First-principles data

We ran MACE-MPA-0 (machine-learned potential) on Ni₇Al₂Si₂ (space group P6̄m2) and found that its bulk modulus is 165 GPa. When LiBeAs (space group P4/nmm) (+2% [100] uniaxial strain) is calculated with GW (G0W0@PBE), the computed band gap is 1.48 eV. When MnFePtCo (space group Pmmm) is calculated with PBEsol, the density is 12.63 g/cm³, the mean distance to the nearest neighbour is 2.561 Å, the lattice constant a is 3.594 Å, the lattice constant b is 3.649 Å, the lattice constant c is 3.657 Å and the mean distance from the Co site to its 12 nearest neighbours is 2.569 Å. We ran PBEsol on TiPtNi (space group Imm2) and found that its formation energy is -0.70 eV per atom.